Calculated properties

compound; symmetry; system; functional; remark; ΔE relative to the Immm configuration [meV/atom]
monoclinic Zr2NbN3; C2/m; -; MACE-MPA-0 (machine-learned potential); -; 6.251
orthorhombic HfZr3O8; Pmm2; -; MACE-MPA-0+D3(BJ) (machine-learned potential); -; 0.223
Sc2GaN3; C2/c; -; PET-OMAD-S+D3(BJ) (machine-learned potential); -; 3.887
orthorhombic Hf3SiO8; Immm; Imm2 order; SevenNet-0 (machine-learned potential); -; 0.000
monoclinic Cd2HgF6; C2/m; -; hybrid DFT (HSE06); doubtful: it includes the strain energy of another functional's geometry; 0.013
monoclinic Sc2AlN3; C2/c; -; hybrid DFT (HSE06); doubtful: it includes the strain energy of another functional's geometry; 2.166
orthorhombic Sn3SiO8; Cmmm; -; DFT-LDA; doubtful: it includes the strain energy of another functional's geometry; -14.43
orthorhombic SiGe3O8; Pmmm; -; DFT (PBE); -; 8.703
GeSi3O8; Pmmm; -; DFT (PBEsol); -; 7.917
monoclinic Hf2TiN3; C2/c; -; rVV10; doubtful: it includes the strain energy of another functional's geometry; -0.723
orthorhombic Na3F2Cl; Immm; Imm2 order; DFT (PBEsol); -; 0.001
monoclinic Mg2ZnO3; C2/m; -; rigid-ion Morse (force field); -; -0.240
orthorhombic Sn3GeO8; Pmm2; -; PBE+D3(BJ); doubtful: it includes the strain energy of another functional's geometry; 6.323
orthorhombic SnSi3O8; Cmmm; -; DFT (PBE); -; -11.56
Hf3TiO8; Cmmm; -; LAK; doubtful: it includes the strain energy of another functional's geometry; -1.146